{"compound": "amorphous SiO2 with 4.1 OH/nm²", "system": "reaction [C4H10O3P]* + Ru(dmbd)(CO)3 → [C4H10O3P]Ru(dmbd)(CO)2* + CO (Ru(dmbd)(CO)3 = tricarbonyl(2,3-dimethylbutadiene)ruthenium) at a full inhibitor layer of butylphosphonic acid (bound by BuPO3H2 + OH* → PC4H10O3* + H2O; 3.4 per nm²), less one molecule per cell,, 1.45 nm² cell", "method": "optB88-vdW//r2SCAN+rVV10", "remark": "not checked against measurements; a higher saddle may lie on the way; an unconfirmed saddle; one patch of a glass that a learned potential made; the reference layer relaxed to a lower form; the slab has a lower form", "ETS − E(separated reactants) [eV]": 0.65, "activation barrier relative to the adsorbed state [eV]": 1.81}
{"compound": "clean TiN(100) surface", "system": "reaction MoCl5 → MoCl4* + Cl* at a full inhibitor layer of pivalic acid (bound by tBuCOOH → C5H9O2* + ½ H2; 3.9 per nm²), 1.78 nm² cell", "method": "rev-vdW-DF2//r2SCAN+rVV10", "remark": "not checked against measurements; an unconfirmed saddle; the reference layer relaxed to a lower form", "ETS − E(separated reactants) [eV]": 0.57, "shift of the transition-state energy by the inhibitor, inhibited less uninhibited surface, each at its best site [eV]": 5.40}
{"compound": "clean Mo(110)", "system": "reaction MoO2Cl2 → MoO2Cl2* (between the inhibitors) at a full inhibitor layer of C6H6 (bound by C6H6 → C6H5* + ½ H2; 2.6 per nm²), 1.54 nm² cell", "method": "rev-vdW-DF2//r2SCAN+rVV10", "remark": "not checked against measurements; the inhibitors move aside, over an unknown barrier; the top may be a constrained point on the way into the layer", "ETS − E(separated reactants) [eV]": -0.67, "activation barrier relative to the adsorbed state [eV]": 0.67}
{"compound": "clean Ru(0001)", "system": "reaction [C6H13S]* + Ru(EtCp)2 → EtCp* + [C6H13S]Ru(EtCp) (Ru(EtCp)2 = bis(ethylcyclopentadienyl)ruthenium) at a full inhibitor layer of hexanethiol (bound by HexSH → C6H13S* + ½ H2; 5.7 per nm²), 1.57 nm² cell", "method": "optB88-vdW//r2SCAN+rVV10", "remark": "not checked against measurements; an inhibitor lifts off the surface, over an unknown barrier; from a constrained structure, not a true saddle", "ETS − E(separated reactants) [eV]": 6.66, "activation barrier relative to the adsorbed state [eV]": 7.24}
{"compound": "non-crystalline GeSe2", "system": "reaction Se-Se + HF → Se-F + H-Se of one molecule with one Se-Se bond, mean over 2 typical bonds", "method": "r2SCAN+rVV10", "remark": "barely checked against measurements; a learned potential made the glass; probably about 0.2 eV too low, to judge by coupled cluster on molecules; many such bonds gave no path; at some sites the attacked bond doesn't fully break; at some sites a higher saddle may lie on the way", "transition-state energy relative to the gas-phase molecule and pristine glass [eV]": 1.85, "reaction barrier measured from the molecule's most stable state beside the bond [eV]": 2.25}
{"compound": "amorphous MoO3 slab with a surface OH density of 4.1 per nm², modeling the native oxide on molybdenum", "system": "reaction Ru(dmpd)2 → C14H21Ru* + H* (by C-H scission; Ru(dmpd)2 = bis(2,4-dimethylpentadienyl)ruthenium), 1.46 nm² cell", "method": "HSE06-D3(BJ)//r2SCAN+rVV10", "remark": "r2SCAN+rVV10 missed its lab check on barriers; from a constrained structure, not a true saddle; its electronic state is in doubt; one patch of a glass that a learned potential made", "ETS − E(separated reactants) [eV]": 0.33}
{"compound": "amorphous Si3N4 film surface with NH2 and NH site densities of 4.3 and 4.3 nm⁻², respectively", "system": "reaction [C6H4N3]* + Ru(tmm)(CO)3 → [C6H4N3]Ru(tmm)(CO)2* + CO (Ru(tmm)(CO)3 = tricarbonyl(trimethylenemethane)ruthenium) at a full inhibitor layer of benzotriazole (bound by benzotriazole + NH2* → C6H4N3* + NH3; 3.4 per nm²), less one molecule per cell,, 1.16 nm² cell", "method": "ωB97M-V//r2SCAN+rVV10", "remark": "not checked against measurements; from a constrained structure, not a true saddle; its edge-sharing tetrahedra may be unusually reactive; one patch of a glass that a learned potential made; the slab has a lower form", "ETS − E(separated reactants) [eV]": 1.03, "activation barrier relative to the adsorbed state [eV]": 1.85}
{"compound": "amorphous TiO2 with 4.1 OH per nm²", "system": "reaction [C2H3O2]* + TiCl4 → Cl* + [C2H3O2]TiCl3* at a full inhibitor layer of acetic acid (bound by AcOH + OH* → C2H3O2* + H2O; 4.1 per nm²), less one molecule per cell,, 1.46 nm² cell", "method": "rev-vdW-DF2//r2SCAN+rVV10", "remark": "not checked against measurements; one patch of a glass that a learned potential made", "ETS − E(separated reactants) [eV]": 0.42, "activation barrier relative to the adsorbed state [eV]": 1.08, "energy of the adsorbed products relative to the separated reactants [eV]": -0.62}
{"compound": "clean W(110)", "system": "reaction Mo(NMe2)4 → Mo(NMe2)3* + NMe2* (Mo(NMe2)4 = tetrakis(dimethylamido)molybdenum), 1.13 nm² cell", "method": "r2SCAN+rVV10", "remark": "this method missed its lab check on barriers; a higher saddle may lie on the way; other bonds change too", "ETS − E(separated reactants) [eV]": -4.81}
{"compound": "clean Cu(111)", "system": "reaction CoCp2 → C10H9Co* + H* (by C-H scission; CoCp2 = bis(cyclopentadienyl)cobalt) at a full inhibitor layer of acetylacetone (enol) (bound by Hacac → C5H7O2* + ½ H2; 2.7 per nm²), less one molecule per cell,, 1.48 nm² cell", "method": "r2SCAN+rVV10", "remark": "not checked against measurements; the inhibitors move aside, over an unknown barrier", "ETS − E(separated reactants) [eV]": 0.12, "activation barrier relative to the adsorbed state [eV]": 1.18, "shift of the transition-state energy by the inhibitor, inhibited less uninhibited surface, each at its best site [eV]": 0.25, "energy of the adsorbed products relative to the separated reactants [eV]": -0.78}
{"compound": "amorphous Al2O3 with 7.2 OH per nm²", "system": "reaction O-H* + MoO2Cl2 → O-MoO2Cl* + HCl at a full inhibitor layer of HCOOH (bound by HCOOH + OH* → CHO2* + H2O; 4.5 per nm²), 1.11 nm² cell", "method": "r2SCAN+rVV10", "remark": "not checked against measurements; an unconfirmed saddle; one patch of a glass that a learned potential made; the slab has a lower form", "ETS − E(separated reactants) [eV]": 0.66, "activation barrier relative to the adsorbed state [eV]": 1.67}
{"compound": "borosilicate glass (Si30B8O72 model, Si:B = 15:4)", "system": "reaction B-O + NH3 → B-NH2 + H-O of one molecule with one B-O bond, at one 1.36 Å bond picked as typical, with the attacked B bonded to 3 O, and the leaving O to 1 B and 1 Si at an angle of 145° to the bond", "method": "r2SCAN+rVV10", "remark": "barely checked against measurements; the glass is a bond-switching model; probably about 0.2 eV too low, to judge by coupled cluster on molecules", "transition-state energy relative to the gas-phase molecule and pristine glass [eV]": 0.79}
{"compound": "hydrogenated amorphous silicon carbonitride (SiCN:H) with 21% H (modelled as Si46N32C26H28)", "system": "reaction Si-C + NH3 → Si-NH2 + H-C of one molecule with one Si-C bond, at one 1.9 Å bond picked as typical, with the attacked Si bonded to 2 N and 2 C, and the leaving C to 2 H and 2 Si at angles of 107°, 110° and 112° to the bond", "method": "r2SCAN+rVV10", "remark": "barely checked against measurements; the glass is a bond-switching model; this glass's gap and easiest reactions may be those of defects; probably about 0.2 eV too low, to judge by coupled cluster on molecules; the highest of 2 saddles; a higher saddle may lie on the way", "transition-state energy relative to the gas-phase molecule and pristine glass [eV]": 2.52}
{"compound": "amorphous HfO2 with 6.7 OH/nm²", "system": "reaction Ru(tmm)(CO)3 → Ru(tmm)(CO)2* + CO (Ru(tmm)(CO)3 = tricarbonyl(trimethylenemethane)ruthenium) at a full inhibitor layer of aniline (bound by aniline + OH* → C6H6N* + H2O; 4.2 per nm²), less one molecule per cell,, 1.19 nm² cell", "method": "r2SCAN+rVV10", "remark": "not checked against measurements; from a constrained structure, not a true saddle; one patch of a glass that a learned potential made", "ETS − E(separated reactants) [eV]": 1.84, "activation barrier relative to the adsorbed state [eV]": 2.41, "shift of the transition-state energy by the inhibitor, inhibited less uninhibited surface, each at its best site [eV]": 1.13}
{"compound": "bare TiSi2 (C54) (001)", "system": "reaction HfCl4 → HfCl3* + Cl* at a full inhibitor layer of butanal (bound by butanal → C4H7O* + H*; 3.8 per nm²), less one molecule per cell,, 1.57 nm² cell", "method": "rev-vdW-DF2//r2SCAN+rVV10", "remark": "not checked against measurements; other bonds change too; the inhibitors move aside, over an unknown barrier; the slab has a lower form", "ETS − E(separated reactants) [eV]": -1.96, "shift of the transition-state energy by the inhibitor, inhibited less uninhibited surface, each at its best site [eV]": 1.26, "energy of the adsorbed products relative to the separated reactants [eV]": -1.99}
{"compound": "hydroxylated monoclinic ZrO2(-111), with 4.5 bridging OH per nm²", "system": "reaction [C5H13O2Si]* + Hf(NMe2)4 → NMe2* + [C5H13O2Si]Hf(NMe2)3* (Hf(NMe2)4 = tetrakis(dimethylamido)hafnium) at a full inhibitor layer of trimethoxy(propyl)silane (bound by Si(nPr)(OMe)3 + H* → SiC5H13O2* + CH4O; 2.3 per nm²), 1.33 nm² cell", "method": "r2SCAN+rVV10", "remark": "not checked against measurements; from a constrained structure, not a true saddle", "ETS − E(separated reactants) [eV]": 3.14, "activation barrier relative to the adsorbed state [eV]": 3.81}